crystal & symmetry & case & theory & remark & net magnetic moment μ [μB/atom] \\
\hline
FeCu2GeS4 & I-42m & -1.6% axial strain in the [001] direction & PBE & not the ground state & 0.49 \\